Simulation summary

We ran r²SCAN+rVV10 on a free-standing (01-11) film of 6 cation layers cut from hexagonal (P-3m1) La2O3 (indexed on a 3.9 × 3.9 × 6.1 Å cell, 2×1 cell, with 3 H2O taken up on each face per 55 Å² cell) (remark: not checked against measurements) and found that its mean surface M–(μ_2-H₂O) distance is 2.89 Å and its average Bader charge on surface H₂O groups coordinated to 2 metal atoms is -0.05 e.